Simulation summary

Formula & Space group & Case & Functional & Remark & Energy of substitution [eV] \\
\hline
tetragonal InAl$_{2}$BN$_{4}$ & #111 & substitutional titanium on the indium site, site fraction 1/8 & DFT-LDA & doubtful: it includes the strain energy of another functional's geometry & -2.7 \\